Simulation summary

formula, space group, method, result
KCeTiO₄, "P4/nmm, no. 129", r2SCAN+U, spontaneous magnetization 0.12 T
CoPtAsO₆, "P3̄1c, no. 163", r2SCAN+U, spontaneous magnetization 0.50 T; spin polarization ratio at the Fermi level -96 %
Mn₃SeS₃, "I4̄3m, no. 217", r2SCAN, spontaneous magnetization 1.15 T; spin polarization ratio at the Fermi level 100 %
Pd₄Pt₇In, "P1̄, no. 2", r2SCAN, spontaneous magnetization 0.17 T; spin polarization ratio at the Fermi level -21 %
CuNiTeO₆, "P4₂nm, no. 102", r2SCAN+U, spontaneous magnetization 0.13 T; spin polarization ratio at the Fermi level -100 %
Sc₅AlSb₂, "I4/mcm, no. 140", r2SCAN, spontaneous magnetization 0.25 T; spin polarization ratio at the Fermi level 10 %
SrPaUS₆, "P3̄1c, no. 163", r2SCAN+rVV10, spontaneous magnetization 0.046 T
CoNi₄Pd₃, "I4/mmm, no. 139", r2SCAN, spontaneous magnetization 0.74 T; spin polarization ratio at the Fermi level -76 %
KVBrCl6, C2, r2SCAN+rVV10, spontaneous magnetization 0.045 T
MnPd₉Cu₂, "P4/mmm, no. 123", r2SCAN, spontaneous magnetization 0.41 T; spin polarization ratio at the Fermi level -16 %
Ti₆CrFe₅, "Immm, no. 71", r2SCAN, spontaneous magnetization 0.30 T; spin polarization ratio at the Fermi level -4 %
Cs₂KU₂Si₄O₁₄, "P2/m, no. 10", r2SCAN+U, spontaneous magnetization 0.031 T
CoNi2Ir, Cm, r2SCAN, spontaneous magnetization 0.98 T; spin polarization ratio at the Fermi level -55 %
CrV3Se6, R3, r2SCAN, spontaneous magnetization 0.52 T; spin polarization ratio at the Fermi level 100 %
Ni3AgN, Pm-3m, r2SCAN, spontaneous magnetization 0.26 T; spin polarization ratio at the Fermi level -54 %
NaFe₂F₆, "P4₂nm, no. 102", r2SCAN+U, spontaneous magnetization 0.10 T